DFT results

hybrid DFT (HSE06) gives a Sc–Be defect pair (Sc$_{\mathrm{Ga}}$–Be$_{\mathrm{i}}$) in alpha-GaN a binding energy (positive if they attract) (Sc_Ga(0) + Be_i(+2) → Sc_Ga–Be_i(+2)) of 0.43 eV.